{"compound": "Sr2WO5", "space_group": "C2/c", "system": "(001) surface, ending in half a plane of O over Sr, from the bulk band edges", "method": "HSE06", "VBM depth below vacuum [eV]": 5.43}
{"compound": "As₂Ba₂O₂Zn₃", "space_group": "I4/mmm", "system": "(103)-oriented surface, terminated by BaZn over As, from the bulk band edges", "method": "HSE06", "VBM depth below vacuum [eV]": 3.20}
{"compound": "BaB2Se4", "space_group": "Cccm", "system": "Eu on Ba's site", "method": "r2SCAN+rVV10 with HSE06 band edges", "no. of unpaired e⁻ (charge +1)": 6, "no. of unpaired e⁻ (charge 0)": 7}
{"compound": "AlPoBr", "space_group": "P21/c", "method": "r2SCAN+rVV10", "energy cost of exfoliation per unit area (ΔE_exf) [meV/Å²]": 12.8, "E_exf [meV/atom]": 64, "monolayer IP [eV]": 6.20, "monolayer electron affinity [eV]": 3.17}
{"compound": "Ba2NiOsO6", "space_group": "Fm-3m", "method": "r2SCAN+U", "E_f [eV/atom]": -2.15}
{"compound": "TlPt2Se3", "space_group": "P-3m1", "system": "I on Se's site", "method": "r2SCAN with HSE06 band edges", "remark": "further charges may be stable", "zero-phonon line energy E_ZPL for capture of a hole by the defect with charge 0 [eV]": 0.69, "lattice relaxation energy for hole capture by the 0 charge state [eV]": 0.15, "mean phonon energy ħω for hole capture at q = 0 [meV]": 16, "lower-bound Huang-Rhys factor for capture of a hole by the defect with charge 0": 9.4, "classical energy barrier for hole capture by multiphonon emission at charge 0 [eV]": 0.47, "emission peak energy for radiative hole capture in charge state 0 [eV]": 0.54}
{"compound": "orthorhombic antimony trisulfide", "system": "substitutional magnesium on the antimony site (Mg_Sb), 4c site at fractional coordinates (0.03, 0.25, 0.17), growth optimized for forming this defect", "method": "r2SCAN+rVV10 with HSE06 band edges", "formation energy (charge +1, Fermi level at VBM) [eV]": 0.42, "formation energy (charge -1, Fermi level at VBM) [eV]": 1.40}
{"compound": "Sr3In5", "space_group": "Cmcm", "system": "(001) surface, ending in half a plane of SrIn over Sr", "method": "r²SCAN", "outward relaxation of surface Sr atoms relative to the slab center [angstrom]": -0.12, "outward relaxation of surface In atoms relative to the slab center [angstrom]": -0.31}
{"compound": "A-site-ordered perovskite calcium copper ruthenate", "system": "(110)-oriented surface, terminated by 2 O over O", "method": "r²SCAN", "E_vac − E_F [eV]": 4.94}
{"compound": "As₂Mn₃O₂Sr₂", "space_group": "I4/mmm", "system": "(114)-oriented surface, terminated by SrAs over Mn₂O₂", "method": "r²SCAN", "E_vac − E_F [eV]": 2.85}
{"compound": "beta-strontium orthosilicate", "space_group": "P2₁/c", "system": "substitutional nitrogen on the oxygen site (N_O), Wyckoff position 4e at (0.29, 0.0, 0.57)", "method": "r2SCAN with HSE06 band edges", "no. of unpaired e⁻ (charge +3)": 0.00, "no. of unpaired e⁻ (charge +2)": 1, "no. of unpaired e⁻ (charge +1)": 0.00, "no. of unpaired e⁻ (charge 0)": 1, "no. of unpaired e⁻ (charge -1)": 0.00}
{"compound": "Y3Au3Bi4", "space_group": "I-43d", "system": "interstitial Bi, in the growth that favours it most", "method": "r2SCAN+rVV10 with HSE06 band edges", "remark": "further charges may be stable", "formation energy (charge +5, Fermi level at VBM) [eV]": 1.93, "formation energy (charge +4, Fermi level at VBM) [eV]": 1.76, "formation energy (charge +3, Fermi level at VBM) [eV]": 1.55, "formation energy (charge +2, Fermi level at VBM) [eV]": 1.99, "formation energy (charge +1, Fermi level at VBM) [eV]": 2.23, "formation energy (charge 0, Fermi level at VBM) [eV]": 2.98}
{"compound": "4H-silicon carbide", "space_group": "P6₃mc", "system": "substitutional scandium on the silicon site neighboring substitutional boron on the silicon site (Sc_Si–B_Si)", "method": "r²SCAN", "relative energy of the most stable configuration found at 4.36 Å separation (q = -2, closest pair set to zero) [eV]": -0.07}
{"compound": "barium tetragermanate (BaGe₄O₉)", "space_group": "P321", "system": "(10-10)-oriented surface, terminated by O over GeO, from the bulk band edges", "method": "HSE06", "conduction band minimum below the vacuum level [eV]": 4.06}
{"compound": "B₁₅BaK₇O₃₀Y₂", "space_group": "R32", "system": "substitutional fluorine on the oxygen site (F_O), Wyckoff site 18f, x = 0.04, y = 0.15, z = 0.63", "method": "DD-RSH-CAM", "(1+/0) thermodynamic transition level above the valence band edge [eV]": 7.39, "(1+/0) thermodynamic transition level below the conduction band edge [eV]": 1.68, "(0/1-) thermodynamic transition level above the valence band edge [eV]": 7.77, "(0/1-) thermodynamic transition level below the conduction band edge [eV]": 1.30}
{"compound": "ErPtSn", "space_group": "P-62m", "system": "(11-21)-oriented surface, terminated by PtSn over Er", "method": "r²SCAN", "E_vac − E_F [eV]": 4.29}
{"compound": "ordered Mg₀.₄Cd₀.₆Te₀.₂S₀.₈", "space_group": "I-4m2", "system": "substitutional lithium on the magnesium site (Li_Mg), defect formation energy minimized over growth conditions", "method": "r2SCAN+rVV10 with HSE06 band edges", "defect formation energy with E_F halfway between the VBM and CBM [eV]": -0.01}
{"compound": "fluorite calcium fluoride", "system": "fluorine self-interstitial neighboring substitutional lanthanum on the calcium site (Fᵢ–La_Ca)", "method": "HSE06", "spin magnetic moment in the +1 charge state [μB]": 1, "spin magnetic moment in the 0 charge state [μB]": 0}
{"compound": "Mo₂O₈ScTl", "space_group": "P-3m1", "system": "(10-12)-oriented surface, terminated by O over O", "method": "r²SCAN", "energy of occupied surface states above the valence band maximum [eV]": 0.13, "isotropic part of the surface stress tensor (positive for tension) [N/m]": 0.3}
{"compound": "β-gallium oxide", "system": "substitutional silicon on the gallium site neighboring substitutional nitrogen on the oxygen site (Si_Ga–N_O)", "method": "PBE0", "(2+/1+) thermodynamic transition level above the valence band edge [eV]": 1.33, "(1+/0) thermodynamic transition level above the valence band edge [eV]": 2.30}
{"compound": "Sr6Rh5O15", "space_group": "R32", "system": "(10-11) surface, ending in half a plane of O over O, from the bulk band edges", "method": "r²SCAN", "conduction band minimum below the vacuum level [eV]": 4.48}
{"compound": "CO₇SiY₂", "space_group": "P-1", "system": "(100)-oriented surface, terminated by O over 2 O", "method": "r²SCAN", "energy of occupied surface states above the valence band maximum [eV]": 0.21, "offset of the empty surface band minimum below the bulk CBM [eV]": 0.13, "isotropic part of the surface stress tensor (positive for tension) [N/m]": 2.0}
{"compound": "NiGeO3", "space_group": "R-3", "system": "(10-14) surface, ending in O over 2 O", "method": "r2SCAN+U", "outward relaxation of surface O atoms relative to the slab center [angstrom]": -0.05}
{"compound": "zinc-blende indium phosphide", "system": "phosphorus monovacancy neighboring substitutional zinc on the indium site (V_P–Zn_In)", "method": "r²SCAN", "metastable (2+/1+) thermodynamic transition level above the valence band edge [eV]": 0.42, "metastable (1+/0) thermodynamic transition level above the valence band edge [eV]": 0.00}
{"compound": "NiCr3(SO4)6", "space_group": "R3", "system": "(01-12) surface, ending in O over half a plane of O and O and, on the other side, ending in half a plane of O over O", "method": "r²SCAN", "avg. surface energy γ_s [J/m^2]": 0.53, "mean tensile surface stress τ (in-plane average) [N/m]": 0.7}
{"compound": "Ba₄O₁₀Zr₃", "space_group": "I4/mmm", "system": "barium antisite on the zirconium site (Ba_Zr), Wyckoff position 4e at (0, 0, 0.14)", "method": "HSE06", "(0/2-) thermodynamic transition level above the valence band edge [eV]": 1.88, "(0/2-) thermodynamic transition level below the conduction band edge [eV]": 2.81}
{"compound": "Ba₃O₇RuZr", "space_group": "I4mm", "system": "(101)-oriented surface, terminated by O over Ba, O and ZrO", "method": "r²SCAN", "E_vac − E_F [eV]": 3.12}
{"compound": "BaIn₂Se₄", "space_group": "Fddd", "system": "selenium antisite on the indium site (Se_In), Wyckoff position 32h (0.09, 0.3, 0.25)", "method": "HSE06", "remark": "further charges may be stable", "(3+/2+) thermodynamic transition level above the valence band edge [eV]": 0.27, "(3+/2+) thermodynamic transition level below the conduction band edge [eV]": 2.40, "(2+/1+) thermodynamic transition level above the valence band edge [eV]": 0.43, "(2+/1+) thermodynamic transition level below the conduction band edge [eV]": 2.24, "(1+/0) thermodynamic transition level above the valence band edge [eV]": 1.12, "(1+/0) thermodynamic transition level below the conduction band edge [eV]": 1.55}
{"compound": "cubic perovskite strontium chromite", "system": "(100)-oriented surface, terminated by CrO₂ over SrO", "method": "r²SCAN", "E_vac − E_F [eV]": 5.24}
{"compound": "Fe₀.₇₅Ni₀.₂₅TiO₃", "space_group": "R-3", "system": "randomly substituted solid solution", "method": "r2SCAN+U", "E_f [eV/atom]": -2.56}
{"compound": "TaIrSi", "space_group": "Pnma", "system": "(001) surface, ending in Ta over Si", "method": "r²SCAN", "E_vac − E_F [eV]": 4.52}
{"compound": "wurtzite-derived zinc silicon nitride", "system": "nitrogen self-interstitial (Nᵢ), defect formation energy minimized over growth conditions", "method": "r2SCAN with HSE06 band edges", "defect formation energy with E_F halfway between the VBM and CBM [eV]": 5.99}